Q: What does r2SCAN on HSE06 geometries give for the point defect N_i in c-BN (charge 0, spin 1/2, about D2 symmetry, nucleus: B with 4 N at 1.54 to 1.58 Å, 2.5 Å from the atom with the most spin, mean of 4 alike)?
A: The nuclear quadrupole coupling constant of ¹¹B is -0.26 MHz and the integrated spin magnetization in the atom's Voronoi volume is 0.000 electrons.